a single Se atom on freestanding graphene with a pore formed by removing one C₆ ring and replacing the 6 edge atoms with O (at the transition state for passing through) was studied in r2SCAN+rVV10 (remark: within the noise), where its harmonic wavenumber of the guest with the sheet held still (3rd highest mode, negative if imaginary) equals -39 cm-1.
Within RPBE//rev-vdW-DF2, CHOH* → COH* + H* on Rh(100) (remark: not checked against measurements) is found to have a reaction energy (each species adsorbed separately) of -0.59 eV.
a (100) superlattice of anatase TiO2 and ZrO2 (3 and 1 cation planes in turn, stress-free, space group P21/m, the ideal anatase cell's axes) was studied in r2SCAN+rVV10 (remark: not checked against measurements), where its lattice constant a equals 3.818 Å, its lattice constant b equals 3.827 Å, its lattice constant c equals 9.895 Å, its volume per formula unit equals 36.14 Å³ and its largest deviation of a cell angle from 90° equals 1.3 degrees.
Within DFT (PBEsol), the [1-12]-oriented step edge on the (110) face of Ir (iridium) (Fm-3m) (unreconstructed, one layer high, from the vicinal (7 5 -1) surface with terraces 6.6 Å wide) (remark: the same calculation in r2SCAN+rVV10 missed its lab check) is found to have a step formation energy per period of 264 meV and a step formation energy per length of 56.2 meV/Å.
Within PBEsol + Kubo-Greenwood, randomly distributed Ti_Al substitutional defects in CuAl2 (copper dialuminide) (I4/mcm) (6.2 per 100 lattice sites, or 9% of the Al sites, atoms at rest, averaged over directions) is found to have a residual resistivity of 63.6 μΩ cm and a residual resistivity per defect concentration of 10 μΩ cm per % of sites.
Within r2SCAN meta-GGA, an O atom (bonded to 3 In and 1 Ga; to 2 In and 1 Ga without the defect; 2.89 Å from the defect) at interstitial H (charge -1; as a hydroxyl; nearest metals In at 2.5 Å, In at 2.5 Å, Ga at 2.5 Å, Ga at 2.6 Å and In at 2.6 Å) in amorphous In-Ga oxide (In:Ga = 1:2) (remark: not checked against measurements; a learned potential made the glass; metals trap two of the electrons, and in HSE06 such forms are almost never as stable as charge +1; without the cell's charged background, about 0.2 eV higher per unit of positive charge; with the core hole its sign may differ) is found to have an initial-state O 1s binding-energy shift (relative to its element's mean in the defect-free film) of -0.54 eV and an initial-state O 1s binding-energy shift (relative to the same atom without the defect) of 0.09 eV.
gaseous AsOCl2 (name: dichlorooxoarsenic) was studied in binary-encounter-Bethe (BEB) theory on Hartree-Fock orbitals with an ωB97M-V threshold (remark: this method missed its lab check; its ionization threshold is unsure), where its peak total electron-impact ionization cross section equals 9.96 Å².
Within r2SCAN+rVV10, Hf0.75Zr0.25O2 with the monoclinic P21/c structure, Gd acceptors on 12.5% of the cation sublattice, O-site vacancies (3.12%) providing charge compensation (stress-free, one quasi-random Hf21Zr7Gd4O62 cell) (remark: not checked against measurements) is found to have a Hill bulk modulus of 187 GPa and a Hill shear modulus of 90 GPa.
P on C's site next to Sc on Si's site in 4H-SiC (P63mc) (4H polytype, charge +1, spin 1/2, on the quasi-cubic site of C and the quasi-cubic site of Si, about Cs symmetry, nucleus: Si with 4 C at 1.84 to 1.94 Å, 1.91 Å from the atom with the most spin) was studied in PBEsol on HSE06 geometries (remark: the isotropic part lacks core polarization), where its isotropic ²⁹Si hyperfine coupling a equals 10.6 MHz and its axial ²⁹Si hyperfine coupling b (A∥ = a + 2b) equals 0.24 MHz.
Within DFT (PBEsol), Cr solute substituting for Nb at the edge dislocation with Burgers vector 1/2⟨111⟩ in Nb (niobium metal) (Im-3m) (Burgers vector 1/2⟨111⟩, line along ⟨112⟩, glide plane (110), one defect per 8.0 Å of line) is found to have a distance from Cr to its nearest atom (in the bulk) of 2.75 Å and a Löwdin charge of Cr (in the bulk) of 0.34 e.
Within r2SCAN on r2SCAN+rVV10 geometries, an F atom (no bond to the surface; accepting an H bond from O) of reacted NF3 (split into FNO (with O from the slab, with no bond to the surface) and 2 × F (on Hf)) on (-111)-oriented monoclinic HfO2 with a hydroxylated surface holding 2.3 terminal OH, 2.3 bridged OH and 2.3 H2O per square nanometre (coverage 0.76 per nm²) (remark: other products may be lower) is found to have a Bader charge of F (ground state) of -0.51 e.
gaseous GaMe(NHMe) (name: methyl(methylamido)gallium) was studied in G0W0@ωB97X-D3(BJ)//ωB97X-D3(BJ) (remark: not checked against measurements), where its binding energy of occupied level 13 (counted from the highest, with levels of like energy grouped) equals 25.5 eV and its binding energy of occupied level 14 (counted from the highest, with levels of like energy grouped) equals 26.8 eV.
An O atom (neighbours Ga at 1.93 Å (which has 4 O), In at 2.11 Å (5 O), In at 2.21 Å (6 O), In at 2.24 Å (6 O)) in amorphous In-Ga-O with In:Ga = 3:1 (defect-free, quenched sample 5, 1 eV broadening, energy scale calibrated to ZnO's measured peak) was studied in r2SCAN with a full core hole (remark: such values missed their lab check; a learned potential made the glass), where its onset of the O K-edge absorption (where the cross-section reaches 0.25 Mb) equals 532.37 eV, its centroid of the O K-edge absorption (over 528 to 548 eV) equals 538.28 eV, its peak energy of the O K-edge absorption (1st of 2 peaks) equals 533.8 eV and its peak energy of the O K-edge absorption (2nd of 2 peaks) equals 538.9 eV.
Within PBEsol on r2SCAN geometries, vacancy-mediated migration of Mn in MoP (molybdenum phosphide) (P-6m2) (on Mo's site, paired with a vacancy of Mo) (remark: not checked against measurements; activation energies built on it missed their lab check) is found to have a migration barrier (within the (001) plane) of 3.87 eV, a upper bound on the migration barrier (in all three dimensions) of 5.45 eV and a top of the highest hop in which the guest moves (above the lowest guest-vacancy pair) of 2.00 eV.
Within RPBE on r2SCAN+rVV10 geometries, wurtzite Zn0.67Mg0.33O(0001) sandwiched between short-circuited N-terminated MoN(0001) electrodes (8 cation planes thick, ordered alloy with zigzag chains of the rarer cation, NiAs-type MoN strained to fit the film, abrupt single-domain model) (remark: not checked against measurements; an electrode reconstructed; carriers spilled into the film in r2SCAN+rVV10, so barriers and fields reflect a pinned band edge, not the interface) is found to have an out-of-plane electric field in the film (negative if it opposes the polarization) of -2.7 MV/cm.
Within binary-encounter-Bethe (BEB) theory on G0W0 levels//ωB97X-D3(BJ), gaseous GaEt2 (name: diethylgallium) (remark: not checked against measurements) is found to have a total electron-impact ionization cross section at 8 eV of 0.193 Å², a total electron-impact ionization cross section at 10 eV of 0.671 Å², a total electron-impact ionization cross section at 12 eV of 1.27 Å², a total electron-impact ionization cross section at 15 eV of 3.02 Å², a total electron-impact ionization cross section at 20 eV of 6.72 Å² and a total electron-impact ionization cross section at 30 eV of 11.7 Å².